IrCo2(100) in #12 (8.9-Å-thick slab) was studied in LDA (remark: doubtful: it includes the strain energy of another functional's geometry), where its surface energy per unit area equals 3.8 J m-2. The (110) surface of HfMoO4 in I41/amd (3.5 Å film) was studied in PBEsol, where its surface energy per unit area equals 1.1 J m-2.